DFT results

Crystal  Theory  Remark  Binding energy of the free neutral atom to the sheet (positive if bound) [eV]
in-layer Pt interstitial defect in free-standing ML 2H-MoTe2  rev-vdW-DF2  not checked against measurements  3.95
an adatom of Au on free-standing monolayer WSe2 (2H) under 2% biaxial tension  HSE06 hybrid DFT  not checked against measurements  0.42